{"formula": "Sc at the Σ13 (510)[001] symmetric tilt grain boundary in bcc Mo", "case": "substituting for Mo, 1.32 solute atoms per nm²", "xc": "r2SCAN meta-GGA", "shortest Sc-Mo contact [angstrom]": 3.01, "scandium solute charge by Bader partitioning [e]": 1.50, "solute-induced expansion normal to the boundary (relative to the clean boundary) [angstrom]": 0.08}